Calculated properties

With r2SCAN, we obtain for ordered Hf₂In₂.₅Al₀.₅ in No. 83 a share of sunlight that a flat surface absorbs of 45 %, a plasmonic quality −ε1/ε2 at 800 nm of 0.00, a reflectance at 800 nm of 52 % and a transmittance of daylight through a film 10 nm thick of 21 %.
With r2SCAN+rVV10, we obtain for Lu₆SbTe₅ in No. 164 a share of sunlight that a flat surface absorbs of 47 %, a plasmonic quality −ε1/ε2 at 633 nm of 0.06, a reflectance at 633 nm of 33 %, a transmittance of daylight through a film 10 nm thick of 60 %, a contrast of the reflectance between polarisations at 633 nm of 1 points and a ratio of the second-greatest to the greatest of the three principal plasma energies of 1.
With r2SCAN, we obtain for Pt₂In₃ in No. 164 a share of sunlight that a flat surface absorbs of 43 %, a plasmonic quality −ε1/ε2 at 532 nm of 0.09, a reflectance at 532 nm of 54 %, a transmittance of daylight through a film 10 nm thick of 20 %, a contrast of the reflectance between polarisations at 532 nm of 1 points and a ratio of the second-greatest to the greatest of the three principal plasma energies of 1.
With r2SCAN, we obtain for LiCuAl in No. 194 a share of sunlight that a flat surface absorbs of 25 %, a plasmonic quality −ε1/ε2 at 250 nm of 1.59, a reflectance at 250 nm of 68 %, a transmittance of daylight through a film 10 nm thick of 34 %, a contrast of the reflectance between polarisations at 250 nm of 4 points and a ratio of the second-greatest to the greatest of the three principal plasma energies of 0.92.
Calculations on LuTe (lutetium monotelluride) in No. 194 with r2SCAN+rVV10 yield a share of sunlight that a flat surface absorbs of 55 %, a plasmonic quality −ε1/ε2 at 633 nm of 0.28, a reflectance at 633 nm of 50 %, a transmittance of daylight through a film 10 nm thick of 53 % and a contrast of the reflectance between polarisations at 633 nm of 7 points.
With r2SCAN, we obtain for Ni₂In₃ in No. 164 a share of sunlight that a flat surface absorbs of 45 %, a plasmonic quality −ε1/ε2 at 532 nm of 0.00, a reflectance at 532 nm of 49 %, a transmittance of daylight through a film 10 nm thick of 25 %, a contrast of the reflectance between polarisations at 532 nm of 2 points and a ratio of the second-greatest to the greatest of the three principal plasma energies of 1.
With r2SCAN, we obtain for BaPd2P2 in I4/mmm a share of sunlight that a flat surface absorbs of 47 %, a plasmonic quality −ε1/ε2 at 633 nm of 0.03, a reflectance at 633 nm of 40 %, a transmittance of daylight through a film 10 nm thick of 56 %, a contrast of the reflectance between polarisations at 633 nm of 15 points and a ratio of the second-greatest to the greatest of the three principal plasma energies of 1.
With r2SCAN, we obtain for CaCo₂B₂ in No. 139 a share of sunlight that a flat surface absorbs of 53 %, a plasmonic quality −ε1/ε2 at 633 nm of 0.00, a reflectance at 633 nm of 44 %, a contrast of the reflectance between polarisations at 633 nm of 19 points and a ratio of the second-greatest to the greatest of the three principal plasma energies of 1.
Calculations on HgGe3Te4 in Pm-3m with r2SCAN+rVV10 yield a share of sunlight that a flat surface absorbs of 24 %, a plasmonic quality −ε1/ε2 at 633 nm of 0.71, a reflectance at 633 nm of 76 %, a transmittance of daylight through a film 10 nm thick of 11 %, a contrast of the reflectance between polarisations at 633 nm of 0 points and a mean ε2 of the transitions between bands from 800 to 2500 nm of 84.0.
Calculations on Y₂MgRu₂ in No. 139 with r2SCAN yield a share of sunlight that a flat surface absorbs of 45 %, a plasmonic quality −ε1/ε2 at 633 nm of 0.00, a reflectance at 633 nm of 51 %, a transmittance of daylight through a film 10 nm thick of 26 %, a contrast of the reflectance between polarisations at 633 nm of 10 points and a ratio of the second-greatest to the greatest of the three principal plasma energies of 0.99.
Calculations on Sr₄In₂N in No. 141 with r2SCAN+rVV10 yield a share of sunlight that a flat surface absorbs of 54 %, a plasmonic quality −ε1/ε2 at 1064 nm of 0.00, a reflectance at 1064 nm of 44 %, a transmittance of daylight through a film 10 nm thick of 31 %, a contrast of the reflectance between polarisations at 1064 nm of 9 points and a ratio of the second-greatest to the greatest of the three principal plasma energies of 1.
With r2SCAN+rVV10, we obtain for SrPtBi in No. 62 a share of sunlight that a flat surface absorbs of 53 % and a mean absorption of a small sphere in water from 400 to 700 nm of 14.7 μm² per μm³.
Calculations on Nb₂BeB₂ in No. 63 with r2SCAN yield a share of sunlight that a flat surface absorbs of 44 %, a plasmonic quality −ε1/ε2 at 450 nm of 0.00, a reflectance at 450 nm of 48 % and a contrast of the reflectance between polarisations at 450 nm of 2 points.
Calculations on LuMgPd₂ in No. 123 with r2SCAN yield a share of sunlight that a flat surface absorbs of 29 %, a plasmonic quality −ε1/ε2 at 633 nm of 1.34, a reflectance at 633 nm of 73 %, a transmittance of daylight through a film 10 nm thick of 45 %, a contrast of the reflectance between polarisations at 633 nm of 8 points and a mean ε2 of the transitions between bands from 800 to 2500 nm of 23.0.
With r2SCAN, we obtain for LiIn₃ in No. 194 a share of sunlight that a flat surface absorbs of 14 %, a plasmonic quality −ε1/ε2 at 300 nm of 3.17, a reflectance at 300 nm of 83 % and a transmittance of daylight through a film 10 nm thick of 17 %.
With r2SCAN, we obtain for Pd₆Pt₉P₂ in No. 148 a share of sunlight that a flat surface absorbs of 35 %, a plasmonic quality −ε1/ε2 at 633 nm of 0.39, a reflectance at 633 nm of 65 %, a transmittance of daylight through a film 10 nm thick of 20 %, a contrast of the reflectance between polarisations at 633 nm of 2 points and a ratio of the second-greatest to the greatest of the three principal plasma energies of 0.99.
Calculations on PdPtTe₃ in No. 166 with r2SCAN yield a share of sunlight that a flat surface absorbs of 32 %, a plasmonic quality −ε1/ε2 at 633 nm of 0.58, a reflectance at 633 nm of 69 % and a transmittance of daylight through a film 10 nm thick of 23 %.
With r2SCAN+rVV10, we obtain for Ta₂SbS₄ in No. 164 a share of sunlight that a flat surface absorbs of 56 %, a plasmonic quality −ε1/ε2 at 633 nm of 0.00 and a reflectance at 633 nm of 34 %.
Calculations on PdSbSe in P213 with r2SCAN yield a share of sunlight that a flat surface absorbs of 47 % and a transmittance of daylight through a film 200 nm thick of 0.0 %.
Calculations on Mg₅Ga₃ in No. 140 with r2SCAN yield a share of sunlight that a flat surface absorbs of 21 %, a plasmonic quality −ε1/ε2 at 633 nm of 1.26, a reflectance at 633 nm of 79 %, a transmittance of daylight through a film 10 nm thick of 18 %, a contrast of the reflectance between polarisations at 633 nm of 2 points and a ratio of the second-greatest to the greatest of the three principal plasma energies of 0.99.
Calculations on NaCl-type thorium monophosphide with r2SCAN yield a share of sunlight that a flat surface absorbs of 49 %, a plasmonic quality −ε1/ε2 at 633 nm of 0.00, a reflectance at 633 nm of 15 %, a transmittance of daylight through a film 10 nm thick of 69 %, a contrast of the reflectance between polarisations at 633 nm of 0 points and a ratio of the second-greatest to the greatest of the three principal plasma energies of 1.
With r2SCAN+rVV10, we obtain for Pb₂NbS₂ in No. 160 a share of sunlight that a flat surface absorbs of 39 %, a plasmonic quality −ε1/ε2 at 633 nm of 0.19 and a reflectance at 633 nm of 48 %.
With r2SCAN, we obtain for LuRu₂Si₂ in No. 139 a share of sunlight that a flat surface absorbs of 47 %, a plasmonic quality −ε1/ε2 at 633 nm of 0.00, a reflectance at 633 nm of 47 %, a transmittance of daylight through a film 10 nm thick of 31 %, a contrast of the reflectance between polarisations at 633 nm of 2 points and a ratio of the second-greatest to the greatest of the three principal plasma energies of 0.81.
With r2SCAN+rVV10, we obtain for ThTe3 in Cmcm a share of sunlight that a flat surface absorbs of 51 %, a plasmonic quality −ε1/ε2 at 1550 nm of 2.44, a reflectance at 1550 nm of 70 % and a contrast of the reflectance between polarisations at 1550 nm of 62 points.